Computed values

compound  space group  case  method  remark  highest spin moment of any atom [μ_B]
(10-10) La2GdO3 surface  No. 164  6.1 Å film  HSE  doubtful: the result may have an error that comes from the set-up or the analysis  6.947